DFT results

* C₁₆H₈S₃ (P2₁2₁2₁, #19): r²SCAN+rVV10 harmonic mean of the directional hole effective masses 4.306 mₑ
* PbN₃Br (P2₁/m, #11), fixed PbN₃Cl cell: r²SCANh computed Eg (direct) 3.867 eV, median photon energy hν for optical transitions 6.317 eV
* Mg4RhPd2Ag (R-3m), +1.5% biaxial strain in the (11-20) plane: SevenNet-0 (machine-learned potential) E_strain 2.833 meV/atom, average of the two in-plane principal stresses (tension taken as positive) 1.807 GPa
* ordered Zr₀.₅Ti₀.₅O₂ (I4̄m2, #119): r²SCAN volume 12.9 Å³ per atom
* C₁₄H₈Hg₂I₄S₆ (P1̄, #2): rVV10 (remark: doubtful) harmonic mean of the directional hole effective masses 1.620 mₑ
* MgSn₃PbSe₅ (Cm, #8), -0.5% uniaxial strain parallel to [001]: HSE volume 26.6 Å³ per atom
* Hf₃RuRh₂ (P4/mmm, #123): r²SCAN lattice parameter a 3.261 Å, length of lattice vector c 9.587 Å, density 13.72 g/cm3, mean nearest-neighbour distance 2.802 Å, smallest first-neighbour distance of ruthenium 2.804 Å, maximum first-shell Ru–neighbour separation r_max 2.804 Å
* NbMoRuCo (F4̄3m, #216): r²SCAN density of states within about 0.2 eV of the Fermi energy 0.884 states/eV per atom, ⟨vF⟩ 3.268 10⁵ m/s, spin polarization around the Fermi energy 3.99 %, maximum local spin moment 1.949 μB